Within r²SCAN+U, Sr4CoNbO8 (Cmmm) (absolute temperature 600 K) is found to have a lattice thermal conductivity (a) of 3.7 W/(m K), a lattice thermal conductivity (b) of 2.9 W/(m K) and a lattice thermal conductivity (c) of 3.6 W/(m K). BaSr3Ge2 (Pmc21) (absolute temperature 300 K) was studied in r2SCAN, where its lattice thermal conductivity equals 0.88 W/(m K), its isotopically pure lattice thermal conductivity equals 0.89 W/(m K), its lattice thermal conductivity in 100 nm grains equals 0.75 W/(m K), its lattice thermal diffusivity equals 0.76 mm²/s, its isochoric heat capacity equals 1.16 MJ/(m³ K) and its heat capacity weighted anharmonic linewidth percent of frequency equals 2.8. CaNi(AsO4)(OH) (P212121) (at 600 K) was studied in r²SCAN+U, where its lattice thermal conductivity equals 2.1 W/(m K), its isotopically pure lattice thermal conductivity equals 2.1 W/(m K), its lattice thermal conductivity in 100 nm grains equals 1.9 W/(m K), its lattice thermal diffusivity equals 0.64 mm²/s, its isochoric heat capacity equals 3.30 MJ/(m³ K) and its heat capacity weighted anharmonic linewidth percent of frequency equals 6.1. Within r²SCAN+rVV10, KCaBr3 (Pnma) is found to have a rms displacement at 298 K (K, a) of 0.165 Å, a rms displacement at 298 K (K, b) of 0.204 Å, a rms displacement at 298 K (K, c) of 0.196 Å, a rms displacement at 298 K (Ca, a) of 0.124 Å, a rms displacement at 298 K (Ca, b) of 0.132 Å and a rms displacement at 298 K (Ca, c) of 0.140 Å. Within r²SCAN+SOC, holes in Bi2SiO5 (Cmc21) is found to have a highest power factor over relaxation time (300 K) of 7.5 ×10¹⁰ W/(m K² s), a highest power factor over relaxation time (600 K) of 17 ×10¹⁰ W/(m K² s) and a highest power factor over relaxation time (900 K) of 23 ×10¹⁰ W/(m K² s). Within r²SCAN+SOC, electrons in NbV3O10 (P-4m2) is found to have a Seebeck coefficient at 600 K (doping 1e+18 per cm³) of -712 μV/K, a Seebeck coefficient at 600 K (doping 1e+19 per cm³) of -514 μV/K, a Seebeck coefficient at 600 K (doping 1e+20 per cm³) of -315 μV/K and a Seebeck coefficient at 600 K (doping 1e+21 per cm³) of -123 μV/K. HgCd2Se3 (Cc) (at 300 K) was studied in r²SCAN+rVV10, where its lattice thermal conductivity (a) equals 0.73 W/(m K), its lattice thermal conductivity (b) equals 0.65 W/(m K) and its lattice thermal conductivity (c) equals 0.74 W/(m K). Holes in NbCl4 (C2/m) was studied in r²SCAN+SOC (remark: The undoped crystal's own electrons and holes change the coefficient by 10 μV/K or more up to 10¹⁹ per cm³ at 900 K, and the second set's often at heavier doping and lower temperature too. Those values, of which some even have their sign reversed, hang on the gap, and on giving electrons and holes the same relaxation time. r2SCAN usually makes a gap too narrow. HSE06 gives these bands a gap of 2.02 eV; The holes are so heavy that they may hop rather than move in bands, which the calculation assumes), where its highest power factor over relaxation time (300 K) equals 1.6 ×10¹⁰ W/(m K² s), its highest power factor over relaxation time (600 K) equals 0.85 ×10¹⁰ W/(m K² s) and its highest power factor over relaxation time (900 K) equals 0.57 ×10¹⁰ W/(m K² s). Within r²SCAN and r²SCAN+rVV10, YInTe3 (Ama2) is found to have an electronic permittivity of 7.64, an ionic permittivity of 4.34, a refractive index of 2.76, a birefringence of 0.470, a reflectance below the gap of 0.220 and an electronic polarisability of 31.0 Å³ per formula unit. Within r2SCAN, K4CaNp3O12 (Im-3m) (absolute temperature 300 K) is found to have a lattice thermal conductivity of 1.8 W/(m K), an isotopically pure lattice thermal conductivity of 1.8 W/(m K), a lattice thermal conductivity in 100 nm grains of 1.7 W/(m K), a lattice thermal diffusivity of 0.79 mm²/s, an isochoric heat capacity of 2.27 MJ/(m³ K) and a heat capacity weighted anharmonic linewidth percent of frequency of 7.2. Holes in the valence band of YAg2SbS4 (P2/m) was studied in r²SCAN+SOC (remark: The undoped crystal's own electrons and holes change the coefficient by 10 μV/K or more up to 10¹⁸ per cm³ at 600 K and up to 10¹⁹ at 900 K, and the second set's often at heavier doping and lower temperature too. Those values hang on the gap, and on giving electrons and holes the same relaxation time. r2SCAN usually makes a gap too narrow. HSE06 gives these bands a gap of 0.79 eV), where its highest power factor over relaxation time (with a coefficient of at least 100 microvolt per K, 300 K) equals 20 ×10¹⁰ W/(m K² s). SrCa2Sb2 (P-3m1) was studied in r²SCAN+rVV10, where its isochoric specific heat at 298 K equals 0.293 J/(g K). Cu2GeO3 (Imm2) was studied in HSE06, where its electronic permittivity equals 4.46, its refractive index equals 2.11, its birefringence equals 0.062, its reflectance below the gap equals 0.128 and its electronic polarisability equals 9.09 Å³ per formula unit. Within r²SCAN+U, Mg6ZnVO8 (P4/mmm) (absolute temperature 300 K) is found to have a median free path (heat carriers) of 140 nm, a median speed (heat carriers) of 5.1 km/s and a median lifetime (heat carriers) of 31 ps. Ca2Mn3O8 (C2/m) (absolute temperature 600 K) was studied in r²SCAN+U, where its cubic forces at classical thermal displacements percent of harmonic equals 19, its four phonon percent of heat carrying phonons scattering equals 6 and its tunnelling percent of conductivity equals 6. Within r2SCAN, hexagonal Mn3Ge (P63/mmc) (remark: In frozen waves, with the same functional and other k-points, the mode nearest to the one at 105 cm⁻¹ lies at 118, so that frequency is doubtful; In frozen waves, with the same functional and other k-points, the mode nearest to the one at 132 cm⁻¹ lies at 144, so that frequency is doubtful) is found to have a percent change of axes for 1 percent of volume (a) of 0.35 and a percent change of axes for 1 percent of volume (c) of 0.30.